Simulation summary

* ZnCl2, sheet, -0.75% biaxial strain in its plane: DFT (PBEsol) ΔE vs. the undeformed cell 1.534 meV atom⁻¹, mean in-plane stress (σ_xx + σ_yy)/2 (negative in compression) -0.484 N/m
* galena (PbS) (space group #225), +0.5% biaxial strain in the (110) plane: PET-MAD-S 1.6 (machine-learned potential) ΔE vs. the undeformed cell 0.422 meV atom⁻¹, mean in-plane normal stress in the tension-positive convention 0.489 GPa
* Ta5W4Mo (space group P4/mmm), +1.5% uniaxial strain along [110]: EAM (force field) ΔE vs. the undeformed cell 3.204 meV atom⁻¹, uniaxial normal stress (compression negative) 4.103 GPa
* Ca3SiO (space group #74), +2% uniaxial strain along [100]: DFT (PBEsol) ΔE vs. the undeformed cell 2.887 meV atom⁻¹, uniaxial normal stress (compression negative) 2.364 GPa
* C6N6O3 (space group #4), +0.75% biaxial strain in the (001) plane: r²SCAN+rVV10 ΔE vs. the undeformed cell 0.073 meV atom⁻¹, mean in-plane normal stress in the tension-positive convention 0.143 GPa
* CdZn5SSe5 (space group P3m1), -2.4% uniaxial strain along [11-20]: Stillinger-Weber (force field) ΔE vs. the undeformed cell 3.349 meV atom⁻¹, uniaxial normal stress (compression negative) -1.893 GPa
* Zr2TiS3Se3 (space group R3), +1% uniaxial strain along [11-20], other dimensions held: r²SCAN+D3(BJ) ΔE vs. the undeformed cell 0.830 meV atom⁻¹, uniaxial normal stress (compression negative) 1.306 GPa
* BaCaPb (space group #62), -1% biaxial strain in the (100) plane: SevenNet-l3i5+D3(BJ) (machine-learned potential) ΔE vs. the undeformed cell 0.979 meV atom⁻¹, mean in-plane normal stress in the tension-positive convention -0.422 GPa
* In2AlGaSe6 (space group #1), +1.5% uniaxial strain along [001]: r2SCAN meta-GGA ΔE vs. the undeformed cell 0.975 meV atom⁻¹, uniaxial normal stress (compression negative) 0.809 GPa
* Pb3Ge5Se2Te6 (space group #8), -0.5% uniaxial strain along [100]: DFT (PBEsol) ΔE vs. the undeformed cell 0.091 meV atom⁻¹, uniaxial normal stress (compression negative) -0.203 GPa
* CsCl-type CsBr (space group Pm-3m), -1.6% biaxial strain in the (110) plane: DFT (PBEsol) ΔE vs. the undeformed cell 2.171 meV atom⁻¹, mean in-plane normal stress in the tension-positive convention -0.564 GPa
* CaPtGa6 (space group P4/mmm), -0.5% biaxial strain in the (001) plane: PET-OMAD-S (machine-learned potential) ΔE vs. the undeformed cell 0.155 meV atom⁻¹, mean in-plane normal stress in the tension-positive convention -0.267 GPa
* CoIn8 (space group #189), -0.75% biaxial strain in the (0001) plane: PET-OMat-S (machine-learned potential) ΔE vs. the undeformed cell 0.347 meV atom⁻¹, mean in-plane normal stress in the tension-positive convention -0.300 GPa
* C10H6Cl2N2O4 (space group P-1), +2% biaxial strain in the (001) plane, other dimensions held: rVV10 ΔE vs. the undeformed cell 0.837 meV atom⁻¹, mean in-plane normal stress in the tension-positive convention 0.511 GPa
* Au (space group #225), -1.2% uniaxial strain along [110]: DFT-LDA (remark: doubtful: the k-mesh, or the interpolation on it, may be too coarse) ΔE vs. the undeformed cell 0.410 meV atom⁻¹, uniaxial normal stress (compression negative) -1.214 GPa
* ZrTi2VC4 (space group #12), -3.6% biaxial strain in the (001) plane, other dimensions held: PET-MAD-S 1.6 (machine-learned potential) ΔE vs. the undeformed cell 56.38 meV atom⁻¹, mean in-plane normal stress in the tension-positive convention -26.02 GPa